First-principles data

formula; case; method; remark; isotropic Si-29 hyperfine coupling of the atom with the most spin (charge state 0) [MHz]
Si vacancy with added H near the interface of SiO2 on Si(001) (model 3); 3.4 Å into the Si from interface 1; HSE06; "one site in one model; its rebonding leaves an atom further out short of a bond; this method missed its lab check"; -196.7